Calculations on tetragonal ZrTi<sub>2</sub>Fe<sub>3</sub> (P4/mmm) with r²SCAN yield an interband ε<sub>2</sub> at 3 eV of 19 and an interband ε<sub>2</sub> at 5 eV of 8.9. With r²SCAN, we obtain for orthorhombic Ni<sub>5</sub>GaP<sub>2</sub> (Immm) an interband ε<sub>2</sub> at 0.5 eV of 82, an interband ε<sub>2</sub> at 0.75 eV of 53, an interband ε<sub>2</sub> at 1 eV of 37, an interband ε<sub>2</sub> at 1.25 eV of 31, an interband ε<sub>2</sub> at 1.5 eV of 22 and an interband ε<sub>2</sub> at 2 eV of 12. With r2SCAN+U, we obtain for SrNiO3 (Pm-3m) an interband ε<sub>2</sub> at 0.5 eV of 28, an interband ε<sub>2</sub> at 0.75 eV of 13, an interband ε<sub>2</sub> at 1 eV of 13, an interband ε<sub>2</sub> at 1.25 eV of 10, an interband ε<sub>2</sub> at 1.5 eV of 7.0 and an interband ε<sub>2</sub> at 2 eV of 4.4. With r²SCAN, we obtain for tetragonal YSc<sub>2</sub>In (I-4m2) an interband ε<sub>2</sub> at 0.5 eV of 61, an interband ε<sub>2</sub> at 0.75 eV of 41, an interband ε<sub>2</sub> at 1 eV of 30, an interband ε<sub>2</sub> at 1.25 eV of 26, an interband ε<sub>2</sub> at 1.5 eV of 24 and an interband ε<sub>2</sub> at 2 eV of 18. With r²SCAN, we obtain for rhombohedral BaIrCuZn (R3m) an interband ε<sub>2</sub> at 3 eV of 7.6 and an interband ε<sub>2</sub> at 5 eV of 3.4. Calculations on YCuAs2 (I4/mmm) with r²SCAN yield an interband ε<sub>2</sub> at 0.5 eV of 14, an interband ε<sub>2</sub> at 0.75 eV of 18, an interband ε<sub>2</sub> at 1 eV of 13, an interband ε<sub>2</sub> at 1.25 eV of 10, an interband ε<sub>2</sub> at 1.5 eV of 13 and an interband ε<sub>2</sub> at 2 eV of 13. With r²SCAN, we obtain for CaLa3Zn2 (Pmc21) an interband ε<sub>2</sub> at 0.5 eV of 62, an interband ε<sub>2</sub> at 0.75 eV of 49, an interband ε<sub>2</sub> at 1 eV of 43, an interband ε<sub>2</sub> at 1.25 eV of 36, an interband ε<sub>2</sub> at 1.5 eV of 30 and an interband ε<sub>2</sub> at 2 eV of 21. Calculations on Ni2Pt3Cu (P4/mmm) with r²SCAN yield an interband ε<sub>2</sub> at 3 eV of 12 and an interband ε<sub>2</sub> at 5 eV of 4.9. Calculations on rhombohedral SrRhZnIn (R3m) with r²SCAN yield an interband ε<sub>2</sub> at 3 eV of 4.7 and an interband ε<sub>2</sub> at 5 eV of 4.0. Calculations on Fe3Zn (Cmmm) with r²SCAN yield an interband ε<sub>2</sub> at 0.5 eV of 65, an interband ε<sub>2</sub> at 0.75 eV of 54, an interband ε<sub>2</sub> at 1 eV of 63, an interband ε<sub>2</sub> at 1.25 eV of 36, an interband ε<sub>2</sub> at 1.5 eV of 29 and an interband ε<sub>2</sub> at 2 eV of 23. With r²SCAN, we obtain for ScMg3Rh4 (R-3m) an interband ε<sub>2</sub> at 3 eV of 9.2 and an interband ε<sub>2</sub> at 5 eV of 7.5. Calculations on monoclinic Sr<sub>2</sub>CaSn<sub>8</sub> (C2/m) with r²SCAN yield an interband ε<sub>2</sub> at 3 eV of 15 and an interband ε<sub>2</sub> at 5 eV of 5.1.